Computed values

According to r2SCAN, TaNbO5 in No. 10 ((100) biaxial strain, ε∥ = +1%, ε⊥ = 0) has a harmonic average of the effective mass of holes over crystal directions of 1.760 m0, a strain energy of 2.957 meV per atom and an average of the two in-plane principal stresses (tension taken as positive) of 4.274 GPa.
According to RPBE, GeSi11 in Cm has a harmonic average of the effective mass of holes over crystal directions of 0.252 m0.